DFT results

crystal & space group & system & theory & remark & net magnetic moment μ [μB/atom] \\
\hline
VMn2Ge & P4/mmm & - & DFT-LDA & - & 0.21 \\
Cr11Si5 & Pm-3m & - & MS-PBEl & doubtful & 0.62 \\
PbCuPt2O6 & Cmmm & - & DFT-LDA & - & 0.00 \\
CoIn2SiO6 & R3 & - & HSE & - & 0.30 \\
trigonal iron thiogallate & - & spins antiparallel between neighbouring (10-10) planes & rev-vdW-DF2 & - & 0.00 \\
MnFeCo3Ni3 & P4mm & (001) biaxial strain, ε = +3.6% & SCAN & - & 1.70 \\
BaAu2VSe4 & I222 & spins antiparallel between neighbouring (110) planes & HSE & - & 0.00 \\
MnRhPd6 & P4/mmm & - & DFT-LDA & doubtful & 0.00 \\
Sc2Fe2CoAl & C2/m & (100) biaxial strain, ε = -2% & r²SCAN & - & 0.63 \\
CsTiSe2 & C2/c & -3% biaxial strain in the (100) plane & MGGAC & - & 0.25 \\
Fe2P2O7 & C2/m & +1% uniaxial strain along [010], other dimensions held & HSE & - & 0.73 \\
Ca2RhZnO6 & C2/m & at a pressure of 5 GPa & HSE & - & 0.30 \\